Simulation summary

Crystal  Symmetry  System  Method  Remark  q_min (lowest stable charge state) [e]
2H-molybdenum disulfide  P6_3/mmc, No. 194  F atom occupying a S lattice site  r2SCAN+rVV10 with HSE06 band edges  a charge may not be stable; this method missed its lab check  -1
ceria (CeO2)  Fm-3m, No. 225  As atom occupying an O lattice site  r2SCAN with HSE06 band edges  a lower state may be missing; a further charge may be stable; this method missed its lab check  1
zincblende indium phosphide  F-43m, No. 216  Pt atom occupying an In lattice site  r2SCAN+rVV10 with HSE06 band edges  a charge may not be stable; a further charge may be stable  -2
ordered Hf0.5Zr0.5O2  Cmmm, No. 65  F interstitial defect  r2SCAN with HSE06 band edges  a lower state may be missing  -1
monoclinic HfO2  P21/c  Ru on Hf's site  r2SCAN with HSE06 band edges  -  -4
α-quartz silica  P3_221, No. 154  Hf atom occupying a Si lattice site  r2SCAN with HSE06 band edges  the carriers may be the host's own  -2
ordered In0.125Al0.875N  Cm, No. 8  Er atom occupying an In lattice site, alloy with an ordered atomic arrangement  DD-RSH-CAM  -  0.00
Al7BN8  Cm, No. 8  Mo atom occupying an Al lattice site, chemically ordered alloy, 4b site, 4 N neighbors, mean bond length 1.90 Å  DD-RSH-CAM  a charge may not be stable; a further charge may be stable; the carriers may be the host's own  -3
zinc-blende GaSb  F-43m  Hf on Ga's site  HSE06  a charge may not be stable; this method missed its lab check  -1
diamond-cubic germanium  -  B interstitial defect  DD-RSH-CAM  a lower state may be missing; a further charge may be stable; this method missed its lab check  -1
MgO (magnesium oxide)  Fm-3m, No. 225  Ce atom occupying a Mg lattice site  r2SCAN with HSE06 band edges  a further charge may be stable; a lower state may be missing; not checked against measurements  0.00
C (carbon)  Fd-3m, No. 227  W interstitial defect  DD-RSH-CAM  a lower state may be missing; this method missed its lab check  -1
1T-hafnium disulfide  P-3m1, No. 164  As interstitial defect  DD-RSH-CAM  a lower state may be missing; a further charge may be stable; this method missed its lab check  -1
wurtzite CdS  P63mc  Sb on Cd's site  r2SCAN+rVV10 with HSE06 band edges  a further charge may be stable  0.00
polar orthorhombic zirconia  -  Mo atom occupying a Zr lattice site  HSE06  a charge may not be stable; the carriers may be the host's own  -4
zincblende gallium arsenide  -  Pb atom occupying a Ga lattice site  DD-RSH-CAM  a charge may not be stable; this method missed its lab check  -1